Ge, Zn<sub>i</sub> defect, μ<sub>i</sub> = μ<sub>i</sub>(pure element) for every species / r2SCAN with HSE06 band edges (remark: an unsure finite-size correction; a lower state may be missing; not checked against measurements) / formation energy (E<sub>F</sub> = E<sub>g</sub>/2): 2.65 eV / most stable charge state with the Fermi level at midgap: 0.00 e
tetragonal (P42/nmc) HfO2 with Al on 12.5% of the cation sites, Si on 6.25% of the cation sites and compensating vacancies on 3.12% of the O sites, stress-free, one quasi-random Hf26Al4Si2O62 cell / r2SCAN+rVV10 (remark: the tetragonal cell is distorted, and is tetragonal only on average) / effective coordination number of aluminum: 4.6 / mean Al bond length: 1.844 Å / effective coordination number of hafnium: 6.3 / mean Hf bond length: 2.114 Å / effective coordination number of silicon: 4.0 / mean Si bond length: 1.657 Å
MoO<sub>2</sub>Cl<sub>2</sub> adsorbed on the clean Ir(111) surface, intact molecule, surface coverage 0.98 nm^-2 / rev-vdW-DF2 (remark: the same calculation in r2SCAN+rVV10 missed its lab check; partly dissociated, with a bond stretched by over 18%; at best metastable, as a reacted form is lower in r2SCAN+rVV10) / electronic adsorption energy ΔE<sub>ads</sub>, exothermic negative: -1.89 eV
rocksalt-structured Al<sub>0.67</sub>Sc<sub>0.33</sub>N with substitutional In at a cation fraction of 8.33%, unstressed, disorder represented by a single Al<sub>28</sub>Sc<sub>16</sub>In<sub>4</sub>N<sub>48</sub> quasirandom cell / r2SCAN+rVV10 / volume per cation: 19.46 Å3
orthorhombic IrCuAl<sub>2</sub> (Cmme), DFT-r2SCAN optimised structure, a<sub>0</sub> < c<sub>0</sub> < b<sub>0</sub> / LAK / ⟨v<sub>F</sub>⟩: 5.83 ×10⁵ m/s
Sc–Ti pair (neutral atoms, isolated), lowest-lying electronic state obtained / scalar-relativistic r2SCAN / highest occupied molecular orbital energy at a separation of 1.8 Å: -3.04 eV / highest occupied molecular orbital energy at a separation of 2 Å: -3.04 eV
a-Al<sub>2</sub>O<sub>3</sub> (7.2 F/nm²), Si atom (bonded to 2 H and 2 Cl) of intact adsorbed SiH2Cl2, areal coverage of 0.90 per square nanometer / r2SCAN on r2SCAN+rVV10 geometries (remark: one small patch, and a learned potential made the glass; the surface is metastable, as it has a lower form) / Q<sub>Bader</sub> of Si (ground state): 2.73 e / net Bader charge of the core-ionized silicon atom, core-hole charge included: 1.97 e / gain in QTAIM electron population of the adsorbate due to the core hole (exaggerates the charge transfer): 0.09
single Cu adatom on bare CoSi2(111), ending in a Si-Co-Si trilayer / transition-state theory on rev-vdW-DF2 with r2SCAN+rVV10's prefactor (remark: the same calculation in r2SCAN+rVV10 missed its lab check on barriers) / jump rate per path along the easiest diffusion direction at 25 °C: 0.0043 s⁻¹ / jump rate per path along the easiest diffusion direction at 100 °C: 5.4 s⁻¹ / jump rate per path along the easiest diffusion direction at 250 °C: 18000 s⁻¹ / jump rate per path along the easiest diffusion direction at 400 °C: 1.7e+06 s⁻¹